| formula | case | method | remark | electron energy at the peak of the ionisation cross section [eV] |
|---|---|---|---|---|
| gaseous In(tBu)2 | name: bis(tert-butyl)indium | binary-encounter-Bethe (BEB) theory on G0W0 levels//ωB97X-D3(BJ) | not checked against measurements | 70 |